## noncrystalline SiO2 surface with 4.1 OH per 100 Å², etch step (*O)SiF3 + FNO(g) → *ONO + SiF4(g) (FNO breaking the last Si-O back bond; once the site has reacted with 2 HF), initial d(Si-F) = 1.56, 1.57, 1.57 Å and d(Si-O) = 1.60 Å at the reacting Si, 1.60 Å bond broken, cell area 1.45 nm²
HSE06-D3(BJ)//r2SCAN+rVV10 with a ωB97M-V cluster correction results
remark: r2SCAN+rVV10 missed its lab check on barriers; a lower path may exist; one patch of a glass that a learned potential made; one site of one small amorphous model; the surface is metastable, as it has a lower form
reaction barrier measured from the adsorbed initial state: 0.35 eV
E(TS) − E(separated reactants): 0.00 eV
energy barrier for the reverse reaction, starting from an intermediate: 0.29 eV
overall energy barrier (largest increase from any state to a subsequent one, including desorption): 0.41 eV

## amorphous In-Zn oxide (In:Zn = 1:1), O atom (bonded to 1 In and 3 Zn; 2.95 Å from the defect) at interstitial H (charge -1; as a hydroxyl; nearest metals In at 2.3 Å, In at 2.7 Å, Zn at 2.8 Å, In at 2.8 Å and Zn at 3.0 Å)
r2SCAN results
remark: such values missed their lab check; a learned potential made the glass; it may ionize in a larger cell; metals trap two of the electrons, and in HSE06 such forms are almost never as stable as charge +1; includes a lasting rearrangement of the glass
¹⁷O quadrupole coupling constant (C_Q): 1.40 MHz
asymmetry parameter of the nuclear quadrupole interaction: 0.57

## TiN(111) with a full monolayer of O at the next-layer N lattice sites and 1/3 ML H bonded to O, reaction O-H* + Hf(NMe2)4 → O-Hf(NMe2)3* + HNMe2 (Hf(NMe2)4 = tetrakis(dimethylamido)hafnium) at a full inhibitor layer of trimethoxy(propyl)silane (bound by Si(nPr)(OMe)3 + H* → SiC5H13O2* + CH4O; 1.8 per nm²), in-plane cell area 1.62 nm², pressure of the gas 10 Pa
transition-state theory on r2SCAN+rVV10 results
remark: not checked against measurements; a surface atom is drawn up, over an unknown barrier; an unconfirmed saddle; with estimated vibrations
lg(k_rev/s⁻¹), T = 250 °C: 8.0

## aqueous [AuI(H2O)], linear, singlet
ωB97M-V/SMD//B3LYP-D4 with no outer waters results
IAO charge on Au: 0.40 e
iodine ligand partial charge from intrinsic atomic orbital analysis: -0.55 e
q_IAO(H2O ligand): 0.15 e
IAO partial charge of the most positively charged hydrogen atom: 0.448 e

## Hf-substituted Al0.75Sc0.25N in the zinc blende structure, 18.8% of cation sites, charge-balanced by empty cation sites (6.25% of cation sites), σ = 0, single SQS configuration, Al24Sc12Hf9N48
r2SCAN+rVV10 results
average effective coordination number of N: 3.6
average length of bonds to N: 1.971 Å

## the gas-phase reaction ZnI2 → Zn + I2
PBE0-D3(BJ) results
remark: not checked against measurements
reaction enthalpy ΔrH at T = 298 K: 274.3 kJ/mol
ΔrS at 298 K, 1 bar: 112 J/(mol K)

## interstitial hydrogen in amorphous indium gallium zinc oxide (In:Ga:Zn = 2:2:1)
HSE06 (relaxed in HSE06) results
remark: a learned potential made the glass; not checked against measurements
std. dev. over sites of the lowest single-hop barrier for the proton to move to another O, charge +1: 0.21 eV

## wurtzite ZnO doped with 8.33% Be on the cation sites, film orientation (0001), +2% biaxial strain, Zn44Be4O48 simulation cell, one quasi-random structure
r2SCAN results
remark: not checked against measurements
ε⊥(0) relative to c at fixed strain: 9.22
low-frequency dielectric constant for E ∥ c, clamped cell: 10.09

## amorphous InGaZnO4 generated with a cooling rate of 3 K/ps, O atom (bonded to 2 Ga and 1 Zn; 2.69 Å from the defect) at interstitial H (charge -1; as a hydroxyl; nearest metals Ga at 2.4 Å, Zn at 2.5 Å, Zn at 2.6 Å, In at 2.7 Å and In at 2.8 Å)
r2SCAN results
remark: not checked against measurements; a learned potential made the glass; metals trap two of the electrons, and in HSE06 such forms are almost never as stable as charge +1; includes a lasting rearrangement of the glass; without the cell's charged background, about 0.2 eV higher per unit of positive charge; with the core hole its sign may differ
O 1s binding energy shift in the initial-state approximation, relative to the O mean in the pristine film: 0.06 eV
O 1s BE shift (initial state only, same atom, defective minus pristine): -0.38 eV

## SiH3OC(CH3)(CHC(CH3)(O)) adsorbate on Ir(211)
rev-vdW-DF2 results
remark: this method missed its lab check; a lower, chelated state may have been missed; some starts fell apart, so it may be short-lived
surface binding energy of the adsorbate, Eb (negative if bound): -2.82 eV
formation energy ΔEf with respect to gaseous CH4, H2O, SiH4 and H2: 2.33 eV

## Mo(110) (clean surface), reaction Ru(C6H6)(chd) → Ru(C6H6)* + chd* (Ru(C6H6)(chd) = (benzene)(1,3-cyclohexadiene)ruthenium), in-plane cell area 1.12 nm², pressure of the gas 10 Pa
transition-state theory on rev-vdW-DF2//r2SCAN+rVV10 results
remark: this method missed its lab check on sticking probabilities; from a constrained structure, not a true saddle; with estimated vibrations
lg(k_rev/s⁻¹), T = 250 °C: 4.3

## gas-phase reaction Fe(OAc)2 → Fe(OAc) + OAc
a collision-limit estimate on ωB97M(2)//PBE0-D3(BJ) results
remark: not checked against measurements; the functionals disagree widely; a ground state's spin is unsure
upper limit of log10 k∞ (k∞ in s⁻¹) at 200 °C: -33.3
upper limit of log10 k∞ (k∞ in s⁻¹) at 300 °C: -24.1
upper limit of log10 k∞ (k∞ in s⁻¹) at 400 °C: -17.6

## the reaction SiCl3F* → SiCl3* + F* on Si-terminated NbSi2(10-12)
harmonic transition-state theory on rev-vdW-DF2 results
remark: this method missed its lab check on barriers; the saddle is mainly another motion than the bond's breaking
log10 kf(200 °C) in s⁻¹: 5.6
log10 kf(300 °C) in s⁻¹: 6.7
log10 kf(400 °C) in s⁻¹: 7.5
log10 kb (s⁻¹ per site, unit coverages) at 300 °C: 2.2
log10 of the reactive sticking coefficient at 300 °C: -6.4

## SiO2 on 4H-SiC(0001) and (000-1) (model 4), C atom (bonded to 1 C at 1.57 Å and 3 Si at 1.92 to 1.95 Å; 1.6 Å from the defect's centre; 1.3 Å into the 4H-SiC from the interface at the Si face (0001) of 4H-SiC) at a C dangling bond (backed by three C, a C on a Si site of the top layer) (charge 0; spin moment 1 μB; 1.1 Å into the 4H-SiC from the interface at the Si face (0001) of 4H-SiC) in a stack
r2SCAN ΔSCF on HSE06 geometries results
remark: atoms' shifts narrowly missed their lab check; one small model of the interface; the mean of any spin-split line
C 1s core-level shift relative to the mean binding energy inside defect-free 4H-SiC: 0.86 eV

## gas-phase reaction SeMeCl → SeMe + Cl
a collision-limit estimate on ωB97M-V//PBE0-D3(BJ) results
remark: not checked against measurements
upper limit of log10 k∞ (k∞ in s⁻¹) at 200 °C: -12.4
upper limit of log10 k∞ (k∞ in s⁻¹) at 300 °C: -7.4
upper limit of log10 k∞ (k∞ in s⁻¹) at 400 °C: -4.0

## 2H-WSe2, C_i
r2SCAN+rVV10 with HSE06 band edges results
remark: a lower state may be missing; a charge may not be stable
transition level ε(+/0) measured from the VBM: 0.00 eV
transition level ε(+/0) measured down from the CBM: 1.50 eV

## SiO2 on Si(001), Si dangling bond (backed by three Si, a model of the Pb1 centre) near the interface, 0.7 Å into the Si from interface 2
HSE06 results
remark: one site in one model; shallow levels aren't counted
stable charge state at the Si VBM: 0.00 e
q(EF = EC), Si: -1 e

## gas-phase dissociation MoOCl(NEtMe) → MoO(NEtMe) + Cl
PBE0-D3(BJ)//ωB97X-D3(BJ) results
remark: not checked against measurements; a ground state's spin is unsure
bond dissociation energy D_0: 4.41 eV

## oxygen interstitial defect in a-Ga-Zn-O, Ga/Zn = 1/1, at a site where it rests at charge 0 as a peroxide ion, with O bonded to Ga at 1.94 Å, Zn at 2.05 Å, Zn at 2.06 Å, and O bonded to Zn at 1.95 Å, Zn at 2.33 Å, Zn at 2.41 Å, Fermi level at the conduction band minimum, against ½O2
DD-PBE0 results
remark: a learned potential made the glass; not checked against measurements, and a related check on crystals missed; one site in one model
E_f (q = 0): 1.06 eV
E_f (q = -2): -2.65 eV

## Cu–Mo pair (neutral atoms, isolated), lowest-lying state found, unrestricted orbitals
scalar-relativistic r2SCAN results
total spin squared ⟨S²⟩ at an interatomic distance of 0.3 Å: 3.75
total spin squared ⟨S²⟩ at an interatomic distance of 0.35 Å: 3.75
total spin squared ⟨S²⟩ at an interatomic distance of 0.4 Å: 3.75
total spin squared ⟨S²⟩ at an interatomic distance of 0.45 Å: 3.76
total spin squared ⟨S²⟩ at an interatomic distance of 0.5 Å: 3.76
total spin squared ⟨S²⟩ at an interatomic distance of 0.6 Å: 3.77

## Ir65B35 with an amorphous structure, quenched from the melt
PBEsol results
remark: a learned potential made the glass
typical dNN(B–B): 2.47 Å
characteristic distance from B to its nearest Ir neighbour: 2.10 Å
typical dNN(Ir–Ir): 2.65 Å

## amorphous In-Ga-O with In:Ga = 3:1, In atom (bonded to 4 O and 1 H; to 5 O without the defect; 1.93 Å from the defect) at an O vacancy holding one H (charge -1; as H on metal; the missing O was bonded to 2 In and 1 Ga; nearest metals In at 2.0 Å, In at 2.0 Å, In at 3.4 Å, In at 3.4 Å and In at 3.5 Å)
r2SCAN results
remark: not checked against measurements; a learned potential made the glass; metals trap two of the electrons, and in HSE06 such forms are almost never as stable as charge +1; without the cell's charged background, about 0.2 eV higher per unit of positive charge; with the core hole its sign may differ
In 1s binding energy shift in the initial-state approximation, relative to the In mean in the pristine film: -0.13 eV
In 1s BE shift (initial state only, same atom, defective minus pristine): -0.26 eV

## gas-phase ion-pair process e⁻ + TiF2(NH2) → TiF2⁺ + NH2⁻ + e⁻
PBE0-D3(BJ)//ωB97X-D3(BJ) results
remark: not checked against measurements
reaction threshold energy from thermochemistry at 0 K: 11.38 eV

## reaction Co(tmeda)Cl2* + Al* → Co(tmeda)Cl* + AlCl* on Al/Co-terminated CoAl(110), tmeda: tetramethylethylenediamine
rev-vdW-DF2 results
remark: this method puts whole depositions too far uphill
ΔE_rxn (species adsorbed separately): -1.47 eV